Simulation summary

Q: What does r²SCAN ΔSCF on r²SCAN+rVV10 geometries give for a surface Ir atom (bonded to 9 Ir, and to O of the adsorbate; 0.1 Å above the adsorbate-free surface's top heavy atom) beside intact adsorbed SiMe3(OMe) on clean Ir(111) (at a coverage of 0.98/nm²) (remark: its lab check passed, but had no case like this)?
A: The BE(Ir 4f7/2) relative to the Fermi edge with single-line experimental calibration is 60.52 eV, the XPS chemical shift of Ir 4f7/2 from the substrate component is -0.29 eV, the initial-state Ir 4f7/2 chemical shift referenced to the substrate signal is -0.27 eV and the relaxation contribution to the Ir 4f7/2 chemical shift with respect to the substrate peak is -0.02 eV.